{"formula": "bare W(110) slab", "case": "surface W atom (bonded to 10 W, and to 2 Cl of the adsorbate; 0.1 Å above the adsorbate-free surface's top heavy atom) beside the adsorbed product of the step MoCl3* → MoCl2* + Cl* (earlier: MoCl5 dissociates at its bond to Cl, then the fragment gives Cl to the face), coverage 0.88 per nm²", "xc": "RPBE ΔSCF on r²SCAN+rVV10 geometries", "remark": "its lab check passed, but had no case like this; one Cl had left the Mo atom beforehand, which the equation doesn't show; the product may have lower forms", "W 4f7/2 XPS peak position on a Fermi-referenced binding-energy scale calibrated with one measured line [eV]": 31.46, "W 4f7/2 core-level shift with respect to the substrate line [eV]": 0.07}